Simulation summary

Formula & Space group & Case & Functional & Largest on-site spin moment [μB] & Median of the energy distribution of optical transitions [eV] \\
\hline
ZnCoBa₂O₂S₂ & P3m1, No. 156 & constrained to the Sr₂CoZnO₂S₂ lattice & DFT-HSE06 & 2.564 & 8.559 \\